DFT results

Calculations on AgGaSe2 (P-4m2) (+0.8% uniaxial strain along [110]) with evGW0@r2SCAN yield a theoretical electronic band gap of 0.9 eV. In experiments on unstrained AgGaSe2 (I-42d), the band gap is 1.81 eV (298 K, direct).
With PBEsol, we obtain for tetragonal PdAuCu (I4mm) a theoretical electronic band gap of 0.0 eV.